When the gas-phase reaction Ni(vtms)(CO)3 → Ni(vtms)(CO)2 + CO (vtms: vinyltrimethylsilane) is calculated with PBE0-D3(BJ) (remark: this method missed its lab check), the DH_298 (bond dissociation enthalpy) is 66.3 kJ mol⁻¹ and the ΔS of reaction at T = 298 K and p = 1 bar is 151 J/(mol K).
We ran RPBE on the (112)[1-10] symmetric tilt GB of C11b WSi2 with an interstitial C solute (area per solute atom of 0.82 nm²) (remark: not checked against measurements) and found that its ΔE_seg for the preferred segregation site, vs an interstitial site in bulk WSi2 (<0 = bound) is -2.09 eV.
When B-substituted wurtzite AlN (4.17% cation-site substitution) ((0001) thin film, in-plane biaxial strain +3%, one Al46B2N48 quasirandom supercell, homogeneous ferroelectric switching along the path through the planar h-BN-like configuration) is calculated with HSE06 on r2SCAN+rVV10 geometries (remark: not checked against measurements), the ferroelectric switching energy barrier is 231.8 meV per formula unit.
When the reaction Ge-H* + HfCl4 → Ge-HfCl3* + HCl (ligand exchange on a hydrogen-ended surface) on germanium (100)-(2×1) surface, dimer dangling bonds each saturated by one H (surface supercell of 1.28 nm²) is calculated with transition-state theory on ωB97M-V//r2SCAN+rVV10 (remark: not checked against measurements; the products lie above the transition state), the log k (base 10, s⁻¹) referenced to the adsorbed state, T = 300 °C is -1.6 and the log k (base 10, s⁻¹) referenced to the adsorbed state, T = 400 °C is 0.6.
We ran rev-vdW-DF2 on CH3NC(CH2)N adsorbed on the Si-terminated NiSi2(111) surface and found that its net QTAIM charge on the adsorbate is -1.94 e, its ΔWF on adsorption, 1.15 nm² per adsorbate is -0.53 eV and its upper end of the adsorbate's harmonic vibrational spectrum is 3060 1/cm.
When polar orthorhombic (Pca2_1) Hf0.5Zr0.5O2, La on 6.25% of cation sites, Al on 6.25% of cation sites, compensating O vacancies on 3.12% of O sites (cell and ions relaxed to zero stress, single Hf14Zr14La2Al2O62 SQS cell) is calculated with r2SCAN meta-GGA (remark: the polar phase is strongly distorted), the one third of the trace of the static dielectric tensor at fixed strain is 29.3, the static dielectric constant for E ∥ a (long axis), clamped cell is 21.2, the constant-strain static dielectric constant, b-axis component is 28.3 and the static dielectric constant along the polar c axis at fixed strain is 38.5.
We ran BEEF-vdW on rev-vdW-DF2 geometries on an ordered monolayer of the carboxylic acid C3H6O2 (R-COOH → RCOO* + ½ H2, R = ethyl) on bare Co(0001) (5.44 molecules per nm², 2 per cell) (remark: not checked against measurements; uncertain by about 0.2 μB) and found that its spin moment change Δms of the FM slab on coating is 0.0 μB per molecule.
When In-substituted wurtzite Al0.83Sc0.17N (16.7% cation-site substitution) (cell and ions relaxed to zero stress, single Al32Sc8In8N48 SQS cell) is calculated with r2SCAN meta-GGA, the static dielectric tensor component ε11 = ε22 at constant strain (3 ∥ c) is 9.29 and the low-frequency dielectric constant for E ∥ c, clamped cell is 11.31.
We ran transition-state theory on rev-vdW-DF2//r2SCAN+rVV10 on the reaction O-H* + HfCl4 → O-HfCl3* + HCl on hydroxylated monoclinic HfO2(-111) surface with 2.3 terminal and 2.3 bridging OH groups per nm² (1.31 nm² supercell, gas pressure 10 Pa) (remark: this method missed its lab check on sticking probabilities; the saddle may be that of another motion; with estimated vibrations) and found that its Arrhenius activation energy of the reaction from the adsorbed state at 250 °C is 0.48 eV, its log10(k/s⁻¹) from the adsorbed state at 250 °C is 7.7, its log10(k_−1/s⁻¹) for the reverse step at 250 °C is 12.7 and its log10 of the probability of reaction per gas-surface collision at 250 °C is 0.0.
When an isolated C atom adsorbed on the clean α-Al2O3(0001) surface is calculated with rev-vdW-DF2 (remark: not checked against measurements), the adatom adsorption energy, E_ads = E(slab+atom) − E(slab) − E(atom) is -2.503 eV.
When the Rh vacancy on Al-terminated CsCl-type RhAl(111) (ideal cut, lowest-energy termination) is calculated with RPBE (remark: not checked against measurements; this ideal face wouldn't be stable in equilibrium), the E_f,eff (300 °C, stoichiometric bulk reference) is 0.56 eV.
When the reaction O-H* + HfCpCl3 → O-HfCl3* + CpH (HfCpCl3 = trichloro(cyclopentadienyl)hafnium) at a full inhibitor layer of acetic acid (bound by AcOH + OH* → C2H3O2* + H2O; 3.4 per nm²), less one molecule per cell, on amorphous SiO2 surface with an OH density of 4.1 nm⁻² (supercell area of 1.45 nm²) is calculated with rev-vdW-DF2//r2SCAN+rVV10 (remark: not checked against measurements; one patch of a glass that a learned potential made; the slab has a lower form), the apparent activation energy relative to the separated reactants is 0.59 eV, the transition-state energy relative to the adsorbed state is 1.37 eV, the increase in TS energy caused by the inhibitor, relative to the uninhibited surface, each at its best site is 0.43 eV, the reaction energy from the separated reactants to the adsorbed products is -0.72 eV and the reaction energy to the fully separated products, referenced to the separated reactants is -0.54 eV.
We ran optB88-vdW//rev-vdW-DF2 on an adlayer of dmap on Al-terminated θ-CuAl2(001) (1.83 nm² cell, dmap: 1-dimethylamino-2-propoxide) (remark: not checked against measurements; lies above a mixture of thinner and denser layers in rev-vdW-DF2) and found that its ΔEf per adsorbate at θ = 3.3 nm⁻² (ref. CH4(g), H2O(g), NH3(g), H2(g)) is 2.60 eV.
We ran RPBE//r2SCAN+rVV10 on the etch step *NiF + *F → NiF2(g) (the Ni is an adatom, and takes F from the terrace) on NiAl(110) bearing 1.1 F per nm² on the terrace (cell area 0.92 nm²) (remark: not checked against measurements; the saddle may be that of another motion) and found that its E_act is 0.14 eV and its reverse barrier from the adsorbed products is 0.02 eV.
We ran RPBE on r2SCAN geometries on the point defect Pt_Si in tantalum disilicide (P6_222, #180) (chemical potentials bounded by the elemental phases or spontaneous vacancy formation, competing compounds not considered) (remark: not checked against measurements) and found that its E_sol(Pt), Ta-rich, μ_Pt = E_bulk(Pt) is -0.34 eV and its E_sol(Pt), Si-rich, μ_Pt = E_bulk(Pt) is 0.33 eV.
When an Al atom (bonded to 8 Ti at 2.75 to 3.11 Å and 2 Hf at 3.01 to 3.22 Å; in the electrode's outer plane) in a stack of amorphous HfO2 between Ti3AlC(001) electrodes is calculated with LAK ΔSCF on r2SCAN geometries (remark: atoms' shifts narrowly missed their lab check; one small model of the interface; the stack's own moments are left out), the Al 2p binding energy relative to the Fermi level, calibrated to one measured line is 71.91 eV.
We ran rev-vdW-DF2 on the reaction Mo((CH3)3CN)(N(CH3)2)2* → Mo(N(CH3)2)2* + (CH3)3CN* on Mo(111) (remark: this method missed its lab check) and found that its activation barrier relative to the adsorbed reactant is 0.37 eV.
When the tetragonal (P42/nmc) phase of HfO2 doped with Yb on 12.5% of cation sites, with 3.12% of the O sites vacant for charge compensation (cell and ions relaxed to zero stress, single Hf28Yb4O62 SQS cell) is calculated with DFT (PBEsol) (remark: not checked against measurements; the tetragonal cell is distorted, and is tetragonal only on average), the pseudocubic short-axis length is 5.090 angstrom, the median of the three pseudocubic lattice parameters is 5.099 angstrom and the longest pseudocubic axis is 5.109 angstrom.
When a-Al2O3/a-InGaZnO4 interface with a nearby oxygen vacancy (0.4 Å into the amorphous Al2O3 from interface 2, total charge +1, reaction: H in the O vacancy → the vacancy + H on a nearby anion) is calculated with HSE06 hybrid DFT (remark: one path at one site in one model; not checked against measurements), the activation barrier in the forward direction is 1.53 eV.
We ran HSE06 (partly with r2SCAN force constants) + T-matrix and Boltzmann transport on the point defect C_Zn in wurtzite zinc oxide (1E20 defects/cm3 of charge +2, C relaxes away from the ideal site, phonon scattering by carriers not included) (remark: the same calculation in r2SCAN missed its lab check on dopants that give free carriers; the defect's scattering is probably a little low; the longest shear waves are probably too slow; rough, as an atom is too loosely held to be harmonic) and found that its mode-averaged phonon-defect scattering rate at 0.5 THz with only the interatomic force constants (IFCs) perturbed is 0.48 ns⁻¹ and its mode-averaged phonon-defect scattering rate at 1 THz with only the interatomic force constants (IFCs) perturbed is 26 ns⁻¹.
We ran ωB97M-V//ωB97X-D3(BJ) on Cl atom loss from gas-phase HfF3Cl⁻ to give HfF3⁻ (remark: not checked against measurements) and found that its E_diss at 0 K is 4.71 eV.
When ZrCuGe (Pnma, #62) (r2SCAN-relaxed structure, b < a < c) is calculated with LAK + Boltzmann transport with a constant mean free path (remark: the same calculation in r2SCAN missed its lab check), the ordinary Hall coefficient R0 at 295 K in a weak field parallel to a (negative for electron-like carriers) is 3.48 ×10⁻¹⁰ m³/C, the ordinary low-field Hall coefficient RH for B ∥ b at 295 K (negative for electrons) is 3.69 ×10⁻¹⁰ m³/C, the ordinary Hall coefficient R0 in the low-field limit (T = 295 K, H ∥ c, negative for electrons) is 0.897 ×10⁻¹⁰ m³/C and the orientationally averaged weak-field ordinary Hall coefficient at 295 K is 2.69 ×10⁻¹⁰ m³/C.
We ran DFT (PBEsol) on Sn migration by the vacancy mechanism in Al (Fm-3m) (path: the lowest for long-range travel, on Al's site, paired with a vacancy of Al) and found that its migration barrier is 0.71 eV.
When the isolated neutral F–Br diatomic system (most stable electronic state found within the spin-unrestricted approach) is calculated with scalar-relativistic Hartree-Fock (remark: unlike r2SCAN's), the net number of unpaired electrons at 0.25 Å is 2.
When the reaction Ru(tmm)(CO)3 → Ru(tmm)(CO)2* + CO* (Ru(tmm)(CO)3 = tricarbonyl(trimethylenemethane)ruthenium) at a full inhibitor layer of benzotriazole (bound by benzotriazole → C6H4N3* + ½ H2; 4.7 per nm²) on bare Cu(111) (1.48 nm² cell, gas at 10 Pa) is calculated with transition-state theory on r2SCAN+rVV10 (remark: not checked against measurements; a surface atom is drawn up, over an unknown barrier; from a constrained structure, not a true saddle; with estimated vibrations), the Arrhenius activation energy of the reaction from the adsorbed state at 250 °C is 3.07 eV, the log₁₀ of the Arrhenius prefactor for the surface reaction starting from the adsorbed state, in s⁻¹, at 250 °C is 13.0, the log10(k/s⁻¹) from the adsorbed state at 250 °C is -16.6 and the log10 of the probability of reaction per gas-surface collision at 250 °C is -30.8.
We ran r2SCAN+rVV10 on an adsorbed Cl monomer on graphene and found that its shortest adatom–C bond length at the global-minimum site is 2.87 angstrom, its height above the topmost atom of the clean surface at the most stable adsorption site is 2.85 angstrom, its Bader charge q in the most favorable site is -0.51 e and its absolute Hirshfeld spin moment of the adatom at its most stable site is 0.40 μ_B.
We ran r2SCAN meta-GGA on an O atom (neighbours In at 2.12 Å (which has 4 O), In at 2.18 Å (5 O), In at 2.27 Å (5 O); 2.49 Å from the defect) with the most spin in its sphere at an O vacancy (charge +1; the missing O was bonded to 3 In and 1 Ga; nearest metals In at 1.5 Å, In at 2.1 Å, In at 2.4 Å, Ga at 2.8 Å and In at 3.6 Å) in a-InGaZnO4 obtained at a quenching rate of 270 K ps⁻¹ (remark: not checked against measurements; a learned potential made the glass; this form is never the stable one in HSE06) and found that its ¹⁷O isotropic hyperfine coupling constant is -96.0 MHz, its smallest-magnitude principal component of the oxygen-17 hyperfine interaction is -67.0 MHz, its ¹⁷O HFC tensor principal value of intermediate magnitude is -68.0 MHz and its principal ¹⁷O hyperfine coupling constant of largest magnitude is -154 MHz.
We ran HSE06 (relaxed in HSE06) on O_i in a-In-Ga-Zn-O (In:Ga:Zn = 1:2:1) (at a site where it rests at charge 0 as a peroxide ion, with O bonded to Zn at 2.08 Å, Ga at 2.17 Å, In at 2.22 Å, and O bonded to Ga at 2.12 Å, In at 2.18 Å, Fermi level at the conduction band minimum, against ½O2) (remark: a learned potential made the glass; not checked against measurements, and a related check on crystals missed; one site in one model; a lower form of another sort isn't counted) and found that its formation energy of the defect in the -1 charge state is 0.45 eV.
We ran ωB97M-V/SMD//B3LYP-D4 on the aqueous cleavage of the Si-O bond of SiF2-O in the ring SiF2O(SiH2O)4 (a cluster model of SiO2) by water (helped by H3PO4) (3 additional explicit water molecules, 1 M etchant, associative mechanism) (remark: this method missed its lab check) and found that its ΔE_elec of the product complex vs. separated reactants is -43.3 kJ mol⁻¹.
We ran r2SCAN meta-GGA on a Si vacancy close to the interface of a Si0.75Ge0.25 epilayer pseudomorphically strained to Si(001) (0.7 Å into the Si from interface 1, at a site bonded to 4 Si, Fermi level at the VBM of Si0.75Ge0.25, against Si) (remark: one site in one model; not checked against measurements) and found that its formation energy, charge state -2 is 4.50 eV.
When H at a vacancy trap on the N sublattice of diniobium nitride (P-31m, #162) (lowest-energy N site) is calculated with r2SCAN+rVV10 on rescaled r2SCAN geometries (remark: not checked against measurements), the log₁₀ cv for 50% H trapping at 100 °C (cv in vacancies per host atom) is -8.8, the log₁₀ cv for 50% H trapping at 400 °C (cv in vacancies per host atom) is -5.1 and the log₁₀ cv for 50% H trapping at 800 °C (cv in vacancies per host atom) is -3.4.
We ran LAK on r2SCAN geometries on an H atom (neighbours In at 1.81 Å (which has 5 O), In at 1.99 Å (5 O); nearest O at 2.65 and 2.88 Å) at an O vacancy holding one H (charge +1; as H on metal; the missing O was bonded to 3 In; nearest metals In at 2.0 Å, In at 2.2 Å, In at 2.5 Å, Ga at 3.4 Å and In at 3.4 Å) in amorphous oxide of In and Ga in the atomic ratio 1:1 (remark: such values missed their lab check, which had only other elements; a learned potential made the glass) and found that its ²H quadrupolar coupling constant (C_Q) is 0.071 MHz and its ηQ is 0.16.